We ran r2SCAN+rVV10 on HfZrNb$_{3}$CN$_{4}$ [Imm2] (biaxially strained by -3% in the (001) plane) and found that its density of states within about 0.2 eV of the Fermi level is 0.343 states/eV per atom.
When InAlNSb [Pmm2] is calculated with r2SCAN+D3(BJ), the density of states within about 0.2 eV of the Fermi level is 0.282 states/eV per atom and the mean Fermi velocity is 7.885 10⁵ m/s.
When YScSb4 [Amm2] (-1.2% biaxial strain in the (100) plane) is calculated with PBE, the density of states within about 0.2 eV of the Fermi level is 0.567 states/eV per atom.
When Pb$_{2}$FeBiO$_{6}$ [Fm$\bar{3}$m] is calculated with PBEsol (remark: not the ground state; doubtful), the density of states within about 0.2 eV of the Fermi level is 0.186 states/eV per atom and the spin polarisation near the Fermi level is -77.96 %.
When ordered Zr$_{0.5}$Ti$_{0.5}$Ge [Pmmn] (at a pressure of 3 GPa) is calculated with r2SCAN, the density of states within about 0.2 eV of the Fermi level is 0.345 states/eV per atom.
We ran vdW-DF-cx on Ag$_{5}$CdSn$_{2}$ [Pmm2] (uniaxial strain ∥ [100]: +2%, transverse dimensions constant) and found that its density of states within about 0.2 eV of the Fermi level is 0.272 states/eV per atom, its energy relative to the unstrained cell is 3.466 meV/atom and its uniaxial stress, positive in tension is 2.504 GPa.
We ran PBEsol on ordered Hf$_{0.4}$Zr$_{0.6}$N [I4/mmm] and found that its density of states within about 0.2 eV of the Fermi level is 0.315 states/eV per atom.
We ran PBEsol on a freestanding sheet of PbGeCTe (in-plane strain: +1%, biaxial) and found that its density of states within about 0.2 eV of the Fermi level is 0.227 states/eV per atom, its energy relative to the unstrained cell is 3.438 meV/atom and its mean in-plane stress, positive in tension is 2.364 N/m.
We ran PBE on TiMo$_{2}$Si$_{2}$C$_{5}$ [R3m] (uniaxial strain ∥ [1$\bar{1}$00]: +4.5%, transverse dimensions constant) and found that its density of states within about 0.2 eV of the Fermi level is 0.427 states/eV per atom, its energy relative to the unstrained cell is 22.51 meV/atom and its uniaxial stress, positive in tension is 13.17 GPa.
We ran PBE on CsCl-type NiTi and found that its density of states within about 0.2 eV of the Fermi level is 1.422 states/eV per atom and its mean Fermi velocity is 3.324 10⁵ m/s.
We ran r2SCAN on PtTl$_{2}$ [I4/mcm] (remark: doubtful) and found that its density of states within about 0.2 eV of the Fermi level is 0.340 states/eV per atom.
When Si$_{5}$C$_{3}$ [Pm] is calculated with PBEsol, the density of states within about 0.2 eV of the Fermi level is 0.143 states/eV per atom.
When MgPb [Pmma] (biaxially strained by +1.5% in the (001) plane) is calculated with PBE (remark: doubtful), the density of states within about 0.2 eV of the Fermi level is 0.412 states/eV per atom and the energy relative to the unstrained cell is 2.341 meV/atom.
When TaMoN$_{2}$Br$_{2}$ [P$\bar{6}$m2] is calculated with PBE+D3(BJ), the density of states within about 0.2 eV of the Fermi level is 0.481 states/eV per atom.
When Ti$_{3}$Co$_{3}$Ge$_{2}$Si [P$\bar{6}$] ([11$\bar{2}$0]–[1$\bar{1}$00] shear strain: +4.5%) is calculated with RPBE, the density of states within about 0.2 eV of the Fermi level is 0.753 states/eV per atom.
When beta-lithium aluminide [Fd$\bar{3}$m] is calculated with PBE, the density of states within about 0.2 eV of the Fermi level is 0.171 states/eV per atom and the mean Fermi velocity is 5.609 10⁵ m/s.
When CoPd$_{3}$Ni$_{2}$ [Amm2] (biaxially strained by +3% in the (001) plane) is calculated with TPSS, the density of states within about 0.2 eV of the Fermi level is 1.350 states/eV per atom, the spin polarisation near the Fermi level is -77.19 % and the largest spin moment on one atom is 2.048 μB.
When IrPtNiAl$_{3}$ [P4mm] is calculated with LDA, the density of states within about 0.2 eV of the Fermi level is 0.307 states/eV per atom.
We ran PBEsol on CrFeHgZn [P4mm] (at a pressure of 2 GPa) (remark: not the ground state) and found that its density of states within about 0.2 eV of the Fermi level is 0.813 states/eV per atom, its mean Fermi velocity is 2.038 10⁵ m/s, its spin polarisation near the Fermi level is -52.69 % and its largest spin moment on one atom is 2.821 μB.
We ran LDA on zinc silicon nitride (ZnSiN$_{2}$) [P$\bar{6}$m2] and found that its density of states within about 0.2 eV of the Fermi level is 0.392 states/eV per atom and its mean Fermi velocity is 3.448 10⁵ m/s.
We ran PBEsol on HfWC$_{2}$ [P4/mmm] and found that its density of states within about 0.2 eV of the Fermi level is 0.349 states/eV per atom, its mean Fermi velocity is 7.784 10⁵ m/s, its shear modulus (Hill average) is 212.8 GPa, its Young's modulus (Hill average) is 523.0 GPa, its elastic constant C11 is 571.3 GPa and its elastic constant C12 is 265.7 GPa.
We ran rev-vdW-DF2 on IrPt$_{3}$Ge$_{2}$Si$_{2}$ [Pm] (+3% biaxial strain parallel to (001), zero out-of-plane strain) and found that its density of states within about 0.2 eV of the Fermi level is 0.321 states/eV per atom, its energy relative to the unstrained cell is 32.63 meV/atom and its mean in-plane stress, positive in tension is 9.959 GPa.
When nickel monoaluminide (NiAl) [C2/m] (biaxially strained by +1% in the (010) plane) is calculated with r2SCAN, the density of states within about 0.2 eV of the Fermi level is 0.495 states/eV per atom, the energy relative to the unstrained cell is 2.043 meV/atom and the mean in-plane stress, positive in tension is 2.750 GPa.
When rutile VO2 [P42/mnm] (+1.5% biaxial strain in the (110) plane) is calculated with PBEsol, the density of states within about 0.2 eV of the Fermi level is 0.524 states/eV per atom, the spin polarisation near the Fermi level is 92.34 %, the largest spin moment on one atom is 1.057 μB, the energy relative to the unstrained cell is 7.594 meV/atom and the mean in-plane stress, positive in tension is 8.603 GPa.
When a sheet of TiSe2 (-0.5% biaxial strain in its plane) is calculated with PBE, the density of states within about 0.2 eV of the Fermi level is 0.285 states/eV per atom, the energy relative to the unstrained cell is 0.879 meV/atom and the mean in-plane stress, positive in tension is -0.356 N/m.
When ordered InP$_{0.5}$Sb$_{0.5}$ [R3m] is calculated with r2SCAN+D3(BJ), the density of states within about 0.2 eV of the Fermi level is 0.023 states/eV per atom.
We ran r2SCAN on CePd2Ga2 [P4/nmm] (+1.5% biaxial strain in the (110) plane) (remark: doubtful: the average over energy may be far from the value at the Fermi level itself, and can even change the other way) and found that its density of states within about 0.2 eV of the Fermi level is 1.649 states/eV per atom.
We ran PBE+U on CdCu3O4 [P3m1] and found that its density of states within about 0.2 eV of the Fermi level is 0.393 states/eV per atom, its spin polarisation near the Fermi level is -76.45 % and its largest spin moment on one atom is 0.717 μB.
When HfVNb$_{2}$N$_{4}$ [Pmm2] (lattice fixed to that of HfTiNb$_{2}$N$_{4}$) is calculated with optB88-vdW, the density of states within about 0.2 eV of the Fermi level is 0.440 states/eV per atom.
When CuAl$_{3}$ [P4/mmm] is calculated with PBE, the density of states within about 0.2 eV of the Fermi level is 0.295 states/eV per atom and the mean Fermi velocity is 11.23 10⁵ m/s.
We ran BLYP on HfZrVS$_{6}$ [P3m1] and found that its density of states within about 0.2 eV of the Fermi level is 0.634 states/eV per atom, its spin polarisation near the Fermi level is 46.76 % and its largest spin moment on one atom is 1.716 μB.
When ScNbNi$_{2}$ [Pm] is calculated with PBE, the density of states within about 0.2 eV of the Fermi level is 0.798 states/eV per atom and the mean Fermi velocity is 1.925 10⁵ m/s.